We ran PBEsol on fcc iridium and found that its bulk modulus K is 388 GPa. Experiment gives it a bulk modulus of 358 GPa (298 K).